Computed values

a single Cu adatom at a close-packed step, with In in every second site of its edge, of Cu(100) | PBEsol (remark: the same calculation in r2SCAN+rVV10 missed its lab check on barriers; the adatom is metastable, as it's lower once it enters or rearranges the surface; it may sink or react before it hops; the added element's arrangement is assumed) | energy barrier for adatom hops across the upper terrace: 0.627 eV | ledge diffusion barrier, hopping at the foot of the step: 0.464 eV | activation energy for hopping down over the step edge, starting at the upper edge: 0.739 eV | ΔE_ES for the hopping mechanism, E_TS(descent) − E_TS(terrace): 0.192 eV | step-down diffusion barrier via atomic exchange, relative to the upper-edge site: 0.214 eV | Ehrlich–Schwöbel barrier via atomic exchange (saddle-point energy at the step minus that on the terrace): -0.333 eV
single Ir adatom at an A-type step on Ir(111) with Ti in every other edge site | PBEsol (remark: the same calculation in r2SCAN+rVV10 missed its lab check on barriers; the added element's arrangement is assumed) | energy barrier for adatom hops across the upper terrace: 0.518 eV | ledge diffusion barrier, hopping at the foot of the step: 1.433 eV | activation energy for hopping down over the step edge, starting at the upper edge: 0.896 eV | ΔE_ES for the hopping mechanism, E_TS(descent) − E_TS(terrace): -0.382 eV | step-down diffusion barrier via atomic exchange, relative to the upper-edge site: 0.109 eV | Ehrlich–Schwöbel barrier via atomic exchange (saddle-point energy at the step minus that on the terrace): -1.169 eV
stepped Mo(110) surface with a single Al adatom at a close-packed step | RPBE (remark: the same calculation in r2SCAN+rVV10 missed its lab check on barriers) | energy barrier for adatom hops across the upper terrace: 0.455 eV | ledge diffusion barrier, hopping at the foot of the step: 0.446 eV | activation energy for hopping down over the step edge, starting at the upper edge: 0.886 eV | ΔE_ES for the hopping mechanism, E_TS(descent) − E_TS(terrace): 0.591 eV | step-down diffusion barrier via atomic exchange, relative to the upper-edge site: 0.997 eV | Ehrlich–Schwöbel barrier via atomic exchange (saddle-point energy at the step minus that on the terrace): 0.703 eV
single Rh adatom at an A-type step on Rh(111) with Co in every other edge site | r2SCAN+rVV10 (remark: this method missed its lab check on barriers; the added element's arrangement is assumed) | energy barrier for adatom hops across the upper terrace: 0.123 eV | ledge diffusion barrier, hopping at the foot of the step: 0.801 eV | activation energy for hopping down over the step edge, starting at the upper edge: 0.727 eV | ΔE_ES for the hopping mechanism, E_TS(descent) − E_TS(terrace): 0.398 eV | step-down diffusion barrier via atomic exchange, relative to the upper-edge site: 0.214 eV | Ehrlich–Schwöbel barrier via atomic exchange (saddle-point energy at the step minus that on the terrace): -0.114 eV
Pt/Pt(111), single adatom at a B-type step | r2SCAN+rVV10 (remark: this method missed its lab check on barriers; the slab's magnetism may be an artefact) | energy barrier for adatom hops across the upper terrace: 0.317 eV | ledge diffusion barrier, hopping at the foot of the step: 0.753 eV | activation energy for hopping down over the step edge, starting at the upper edge: 0.761 eV | ΔE_ES for the hopping mechanism, E_TS(descent) − E_TS(terrace): 0.222 eV | step-down diffusion barrier via atomic exchange, relative to the upper-edge site: 0.713 eV | Ehrlich–Schwöbel barrier via atomic exchange (saddle-point energy at the step minus that on the terrace): 0.175 eV